{"compound": "CoNiSi₂", "space_group": "P2₁, monoclinic", "system": "dilute As solute", "method": "DFT-r2SCAN", "heat of solution of As [eV]": 1.46, "heat of solution of As at saturation [eV]": 1.63, "change of volume by one atom of As [Å³]": 4.0, "excess of the heat at saturation over that from the element [eV]": 0.17}